Calculated properties

We ran r²SCAN on olivine-type NaSmGeO4 and found that its formation energy per atom is -2.64 eV per atom. When Ag2CdGeTe2S2 in C2 is calculated with HSE06, the computed minimum direct band gap is 1.09 eV. We ran r²SCAN on Y3GaO6 in Ia-3, cubic and found that its ρ is 5.27 g/cm^3, its formation energy with respect to competing phases is 145 meV per atom and its E_coh per atom is 6.53 eV per atom. When Bi2TeS2 in R3m, rhombohedral is calculated with r²SCAN, the energy separation between the CBM and the opposite-spin conduction band edge is 0.00 eV, the splitting between the lowest and next conduction bands at the conduction band minimum is 0.90 eV, the minimum VB1–VB2 splitting over states near the VBM is 0.51 eV, the effective hole mass mh* along the direction of smallest mass is 0.36 m₀, the largest principal effective mass of holes is 0.70 m₀ and the energy separation between the VBM and the opposite-spin valence band edge is 0.00 eV. When wurtzite-stannite copper cadmium germanium sulfide is calculated with the study of doping limits (r²SCAN, against HSE06's band edges), the depth of the n-type pinning level below the bottom of the conduction band is 0.61 eV, the Fermi-level limit for hole doping, measured upward from the top of the valence band is 0.17 eV and the minimum of the electron and hole doping limits is 0.17 eV. We ran r²SCAN+rVV10 on MgAl2SiN4 in I-42m and found that its magnetization M is 0.00 μ_B/atom. We ran PBE0 on Sr7Mg16PtO24 in Fmm2, orthorhombic and found that its formation energy per atom is -2.60 eV per atom. We ran r²SCAN+rVV10 on NaHfSb2 in R-3m, rhombohedral and found that its ρ is 6.81 g/cm^3, its E_coh per atom is 3.82 eV per atom and its total DOS at the Fermi energy is 0.324 per eV per atom. We ran r²SCAN on Nb12InAl3 in Pmmm, orthorhombic and found that its atomic volume is 17.7 Å³ per atom. We ran r²SCAN+rVV10 on Ca3Sb2O in Cmcm, orthorhombic and found that its magnetization M is 0.00 μ_B/atom. We ran r²SCAN on HfTiC in C2/m, monoclinic and found that its ρ is 8.82 g/cm^3, its formation energy with respect to competing phases is 72 meV per atom, its E_coh per atom is 6.92 eV per atom and its total DOS at the Fermi energy is 0.56 per eV per atom. We ran r²SCAN on Mg4ZnSe5 in R3m and found that its formation energy per atom is -1.33 eV per atom.